Calculated properties

Bi2S2IBr (P21/m, no. 11); HSE06+D3; average volume per atom: 31.1 Å^3/atom
FeIr3 (Cmmm, no. 65); r2SCAN meta-GGA; r.m.s. velocity on the Fermi surface: 4.75 10⁵ m/s
Cs2(NO3)F (Cm); G0W0 from r²SCAN; computed E_g,dir − E_g (G0W0, no excitonic effects): 0.00 eV
Na2BaUOS4 (Pm, no. 6); r2SCAN meta-GGA; heat of formation: -1.86 eV atom⁻¹
WB2O6 (Cm, no. 8); r²SCAN+rVV10; D_calc: 3.80 g/cm^3; cohesive energy: 6.63 eV atom⁻¹
KBr2Cl (P2/m, no. 10), gap: HSE06, wavelength: 589, thickness: 500; r²SCAN+rVV10 with independent particles and HSE06's gap, at 589 nm; birefringence at 589 nm (if below the direct band gap): 1.700
Be2PI (Pna21); r2SCAN meta-GGA; D_calc: 3.65 g/cm^3; energy above the convex hull of competing phases: 114 meV per atom; cohesive energy: 3.40 eV atom⁻¹
TcAsS (P-1, no. 2); r2SCAN meta-GGA; computed energy band gap: 0.00 eV
CsNb3Te6 (P-1), wavelength: 555, thickness: 200; r2SCAN meta-GGA; solar absorptance of a flat surface: 65 %; visible light transmittance of a film 200 nm thick: 0.0 %; hyperbolic window width ΔE: 0.00 eV; variation of reflectance R with polarisation at 555 nm: 16 points
lithium hydrogen difluoride (I-4m2, no. 119); r2SCAN meta-GGA; heat of formation: -2.42 eV atom⁻¹; vs observed: LiHF2 (R-3m): formation enthalpy = -225.22 kcal/mol, or -2.4416 eV/atom (298 K)
TiOsB (P-62m, no. 189); r2SCAN meta-GGA; heat of formation: -0.79 eV atom⁻¹
LaAl (Cmcm, no. 63); DFT (PBEsol); ρ(300 K): 50.7 micro-ohm cm
Hg3Ge3Si5O17 (P1, no. 1), gap: HSE06; the Bethe-Salpeter equation (on r²SCAN's bands, from HSE06's gap); first bright exciton energy (based on the HSE06 gap): 2.38 eV
Y2C2I (C2/m, no. 12); r²SCAN+rVV10; D_calc: 5.31 g/cm^3; energy above the convex hull of competing phases: 18 meV per atom; cohesive energy: 5.94 eV atom⁻¹; D(E_F): 0.31 per eV per atom
BaPd2Al2 (I4/mmm); DFT (PBEsol); average volume per atom: 21.0 Å^3/atom
Ti2AlSi3 (Amm2, no. 38); r2SCAN meta-GGA; hyperbolic window width ΔE: 0.00 eV; C*: 1; L*: 76; a*: 1; b* color value (+ yellow, − blue): -1; minimum plasma frequency over polarization directions: 2.65 eV